the gas-phase dissociative ionization e⁻ + ZrCl(OMe)2 → Zr(OMe)2⁺ + Cl + 2 e⁻ by CCSD(T)//ωB97X-D3(BJ) (remark: not checked against measurements) → thermochemical threshold energy at 0 K 11.23 eV
the gas-phase dissociative electron attachment e⁻ + C3F6 → CF3CCF2 + F⁻, parent molecule: hexafluoropropene by B2GP-PLYP-D3(BJ)//ωB97X-D3(BJ) (remark: not checked against measurements) → thermochemical threshold energy at 0 K 1.69 eV
the gas-phase dissociative ionization e⁻ + nBu → 1-C4H8 + H⁺ + 2 e⁻, parent molecule: butyl radical by r2SCAN-D4//ωB97X-D3(BJ) (remark: not checked against measurements) → thermochemical threshold energy at 0 K 15.21 eV
gas-phase DI channel e⁻ + BH(PH3) → 2e⁻ + B(PH3)⁺ + H by ωB97M-V//ωB97X-D3(BJ) (remark: not checked against measurements) → thermochemical threshold energy at 0 K 10.58 eV
the gas-phase dissociative ionization e⁻ + Zr(NHMe)(OMe)3 → Zr(OMe)3 + NHMe⁺ (rearranged) + 2 e⁻ by r2SCAN-D4//ωB97X-D3(BJ) (remark: not checked against measurements) → thermochemical threshold energy at 0 K 9.82 eV
gas-phase dissociative electron attachment e⁻ + Mo(Me-amd)2 → Mo(Me-amd) + Me-amd⁻, Me-amd: N,N'-dimethylacetamidinato by ωB97M-V//ωB97X-D3(BJ) (remark: not checked against measurements) → thermochemical threshold energy at 0 K 3.13 eV
gas-phase ion-pair formation e⁻ + YCl2(NEtMe) → YCl(NEtMe)⁺ (rearranged) + Cl⁻ + e⁻ by PBE0-D3(BJ)//ωB97X-D3(BJ) (remark: not checked against measurements) → thermochemical threshold energy at 0 K 7.34 eV
gas-phase ion-pair formation e⁻ + HNMe2 → NHMe⁺ (rearranged) + CH3⁻ + e⁻, parent molecule: dimethylamine by r2SCAN-D4//ωB97X-D3(BJ) (remark: not checked against measurements) → thermochemical threshold energy at 0 K 9.38 eV
gas-phase ion-pair formation e⁻ + InH2(OMe) → InH(OMe)⁺ + H⁻ + e⁻ by ωB97M-V//ωB97X-D3(BJ) (remark: not checked against measurements) → thermochemical threshold energy at 0 K 9.19 eV
gas-phase dissociative electron attachment e⁻ + MeCpH → C6H7⁻ (SMILES [CH2]C1=CC=CC1) + H, parent molecule: 1-methylcyclopentadiene by r2SCAN-D4//ωB97X-D3(BJ) (remark: not checked against measurements) → thermochemical threshold energy at 0 K 2.75 eV
the gas-phase dissociative electron attachment e⁻ + Si(OMe)3(OEt) → Si(OMe)3 + OEt⁻ by PBE0-D3(BJ)//ωB97X-D3(BJ) (remark: not checked against measurements) → thermochemical threshold energy at 0 K 3.54 eV
the gas-phase dissociative electron attachment e⁻ + nPrSH → CH3CH2CHSH + H⁻, parent molecule: 1-propanethiol by r2SCAN-D4//ωB97X-D3(BJ) (remark: not checked against measurements) → thermochemical threshold energy at 0 K 3.05 eV